## CuAu-ordered GaAlAs2 in P-4m2, at 1 GPa
GGA-PBEsol results
relative volume change: -1.347 %

## Ga2InP2As in I-4m2, external pressure of 6 GPa
r²SCAN results
relative volume change: -6.592 %

## alpha-rhombohedral boron, external pressure of 2.5 GPa
r²SCAN results
relative volume change: -1.138 %

## cadmium sulphide in P63mc, external pressure of 6 GPa
GGA-PBEsol results
relative volume change: -7.791 %

## Na3As-type lithium phosphide, external pressure of 9 GPa
r²SCAN results
relative volume change: -14.61 %

## CdHgZn2Se4 in P3m1, at 6 GPa
HSE results
relative volume change: -8.684 %

## copper aluminum sulfide in P-4m2, external pressure of 3 GPa
r²SCAN results
relative volume change: -3.046 %

## Al2GaInN4 in R-3m, external pressure of 20 GPa
r²SCAN results
relative volume change: -6.861 %

## AlGa2InO6 in R-3, external pressure of 5 GPa
r²SCAN results
relative volume change: -2.529 %

## Li2NaBrI2 in I4/mmm, external pressure of 1 GPa
r²SCAN results
relative volume change: -4.288 %

## ZnHg3MgTe5 in R3m, external pressure of 1.5 GPa
r²SCAN results
relative volume change: -3.316 %

## Mn4Ce4SiGe3 in I4mm, external pressure of 20 GPa
r²SCAN results
relative volume change: -14.40 %

## K3CsH4 in I4/mmm, external pressure of 3 GPa
r²SCAN results
relative volume change: -15.60 %

## HgTl2SiSe4 in I-42m, external pressure of 1 GPa
HSE results
relative volume change: -3.592 %

## Al3As2Sb in I-4m2, external pressure of 4 GPa
r²SCAN results
relative volume change: -5.112 %

## Zn5Au in P-62m, external pressure of 2.5 GPa
r²SCAN results
relative volume change: -2.110 %

## MoV2TaO6 in R3, external pressure of 7.5 GPa
r²SCAN results
remark: doubtful
relative volume change: -3.655 %

## CdBeO2 in I-42d, external pressure of 3 GPa
r²SCAN results
relative volume change: -2.028 %

## AlInN2 in R-3m, external pressure of 12 GPa
r²SCAN results
relative volume change: -4.707 %

## SnMg2SiN4 in I-42m, external pressure of 10 GPa
r²SCAN results
relative volume change: -5.247 %

## Pd2CuSn4 in R-3m, at 4 GPa
r²SCAN results
relative volume change: -3.844 %

## AlB2-type CaSi2 in P6/mmm, at 10 GPa
r²SCAN results
relative volume change: -11.85 %

## Al2B3N5 in I-4m2, at 2 GPa
r²SCAN results
relative volume change: -0.667 %

## Ni3In2Se2 in R-3m, at 4 GPa
r²SCAN results
relative volume change: -4.301 %